## BaFe2O4 (barium iron oxide) (space group Cmc2_1)
r2SCAN results
ρ: 4.83 g/cc
E_hull (compound itself excluded from the hull): -56 meV atom⁻¹
atomisation energy per atom: 5.42 eV/atom
observed: density 4.806 g/cm³ (orthorhombic, X-ray density, XRD Rietveld refinement)

## Au1 P1 Se4 (space group P4_2/mcm)
r2SCAN+rVV10 results
computed band-gap energy: 0.4 eV

## TlLaO3 (thallium lanthanum oxide) (space group R-3)
r2SCAN results
atomic volume: 16 Å^3/atom

## Rb2TlLuF6 (rubidium thallium lutetium fluoride) (space group P2_1)
HSE06 results
computed smallest direct band-gap energy Eg,dir: 5.26 eV
ρ: 5.25 g/cc

## Cs3Li2Cl5 (cesium lithium chloride) (space group P-4m2)
r2SCAN results
formation energy: -2.2 eV/atom

## Rb2NiPdF6 (rubidium nickel palladium fluoride) (space group P4/mmm)
r2SCAN linear response results
magnon bandwidth from linear-response theory: 335 meV
Weiss temperature from linear-response exchange parameters: -626 K
spin-wave velocity (linear response): 68.8 km s⁻¹

## ScCl (scandium chloride) (space group R-3m)
r2SCAN results
formation energy: -1.7 eV/atom

## PdPtS2 (space group Pmmm), no spin
r2SCAN results
computed smallest direct band-gap energy Eg,dir: 0.25 eV

## I3 Rb4 Sb1 Sn1 (space group P3m1)
r2SCAN with spin-orbit coupling results
valley splitting at the valence band maximum (r2SCAN): 0.000 meV

## Sr2AlRhO6 (space group Fm-3m)
r2SCAN results
maximum on-site magnetic moment: 0.74 μB
saturation magnetization: 0.00 T
abs(P(EF)): 0.0 %
E(lowest non-FM order) − E(FM): -12 meV per magnetic atom

## B5 Be1 P3 (space group P3m1)
PBE results
formation energy: -0.2 eV/atom

## half-Heusler LuPtSb
r2SCAN+rVV10 results
compression modulus: 120 GPa

## K1 Ni1 P1 S4 (space group I4/mcm)
r2SCAN results
ρ: 2.32 g/cc
E_hull (compound itself excluded from the hull): -12 meV atom⁻¹
atomisation energy per atom: 3.69 eV/atom

## CrSb3O6 (space group C2)
r2SCAN+U results
atomic volume: 13 Å^3/atom

## Mo6 Na1 S6 Se2 (space group R-3)
r2SCAN results
remark: the magnetic order is undecided
magnetic moment per atom: 0.1 Bohr magnetons per atom

## Br1 N1 Th1 (space group P4/nmm), non-spin-polarized
r2SCAN results
computed band-gap energy: 3.0 eV